{"compound": "Ca2HfThBr12", "space_group": "Pmm2", "method": "r²SCAN+D3(BJ)", "theoretical E_gap [eV]": 1.61}
{"compound": "In2Sb4S8ClF", "space_group": "Cm", "method": "SOGGA11", "conduction-band effective mass [m₀]": 0.34}
{"compound": "Y3Pd2Zn", "space_group": "P4/mmm", "system": "Li substituting for Pd, 1 in 8", "method": "AM05", "average DOS within approximately ±0.4 eV of the Fermi level [states/eV per atom]": 0.720}
{"compound": "LuPtAl", "space_group": "Pnma", "system": "neutral Lu vacancy, 24-atom cell, from the pure elements", "method": "r²SCAN+SOC", "remark": "doubtful: it includes the strain energy of another functional's geometry", "defect formation enthalpy ΔHf [eV]": 3.42}
{"compound": "(010) Ta5Mo surface", "space_group": "#65", "system": "6.9 Å film", "method": "N12", "surface formation energy [J/m2]": 2.84}
{"compound": "Nb2CuZn3", "space_group": "#194", "system": "aluminum replacing zinc, 1 in 18", "method": "N12", "remark": "doubtful: it includes the strain energy of another functional's geometry", "ΔE_sub [eV]": -0.79}
{"compound": "(010) Sc3P surface", "space_group": "#62", "system": "12.4 Å film", "method": "HSE", "work function φ [eV]": 3.22}
{"compound": "FeNi5", "space_group": "Cmmm", "system": "(010) surface, 10.4 Å film", "method": "DFT-LDA", "work function φ [eV]": 4.65}
{"compound": "TaMoNb4W10", "space_group": "#38", "method": "SOGGA", "remark": "doubtful: it includes the strain energy of another functional's geometry", "mixing energy relative to TaNb2W5 and MoNb2W5 in the Cmcm structure [meV/atom]": -0.474}
{"compound": "ordered Sc2Zn3Si0.5Ge0.5", "space_group": "#42", "method": "vdW-DF-C09", "average DOS within approximately ±0.4 eV of the Fermi level [states/eV per atom]": 0.542}
{"compound": "Na3Bi", "space_group": "P-3c1", "system": "Si substituting for Bi, 1 in 6", "method": "HSE", "theoretical energy gap between occupied and unoccupied states [eV]": 0.000, "total spin moment per cell [Bohr magnetons]": 1}
{"compound": "ordered Si2.5Ge0.5C2", "space_group": "#44", "method": "r²SCAN", "mean atomic volume [Å3/atom]": 11.9}
{"compound": "C40 TaSi2", "space_group": "P6422", "system": "Au substituting for Ta, 11.1% Au", "method": "GGA-PBEsol", "average DOS within approximately ±0.4 eV of the Fermi level [states/eV per atom]": 0.307}
{"compound": "(11-20) CoCuSn4 surface", "space_group": "#166", "system": "8.8 Å film", "method": "r²SCAN", "remark": "doubtful", "average DOS within approximately ±0.2 eV of the Fermi level [states/eV per atom]": 0.359}
{"compound": "(110) YScCu2 surface", "space_group": "#123", "system": "9.4 Å film", "method": "vdW-DF-cx", "remark": "doubtful: it includes the strain energy of another functional's geometry", "surface formation energy [J/m2]": 1.39}
{"compound": "(11-20) ordered In0.8Al0.2P0.8Sb0.2 surface", "space_group": "#8", "system": "8.4 Å film", "method": "vdW-DF-cx", "conduction band minimum below the vacuum level [eV]": 3.99}